| compound | symmetry | measured | method | heat of formation [eV/atom] |
|---|---|---|---|---|
| cubic pyrochlore AgSbO3 | - | - | r2SCAN meta-GGA | -1.15 |
| Zr2PO2 | P-3m1 | - | r2SCAN meta-GGA | -2.64 |
| SnHgAs2 | I-42d | - | r2SCAN+rVV10 | -0.04 |
| Co12BO26H25 | P1 | - | r2SCAN+U+rVV10 | -1.17 |
| α-SnPbF4 | P4/nmm | - | DFT (PBEsol) | -2.27 |
| Ti3Te2O12 | P312 | - | r2SCAN meta-GGA | -2.12 |
| Mo35KSb14P28 | P-6 | - | r2SCAN+rVV10 | -0.49 |
| Y2Zr2O7 | Fd-3m | Y2Zr2O7 (Fm-3m): formation enthalpy = -985.18 kcal/mol (298 K) | r2SCAN+rVV10 | -3.84 |
| Ga8O11F2 | C2/m | - | r2SCAN+rVV10 | -2.21 |
| NaBiS2 | R-3m | - | r2SCAN+rVV10 | -0.90 |
| Ga3Cu12Rh | P4/mmm | - | r2SCAN meta-GGA | -0.12 |
| ScRbTe2 | P63/mmc | - | r2SCAN+rVV10 | -1.47 |
| V2SnI6 | P-3m1 | - | r2SCAN+rVV10 | -0.72 |
| VRhO4 | I41md | - | r2SCAN meta-GGA | -1.83 |
| NiTbSiH2 | P63/mmc | - | r2SCAN meta-GGA | -0.69 |
| Ta2Hg2O7 | C2/c | - | r2SCAN meta-GGA | -2.13 |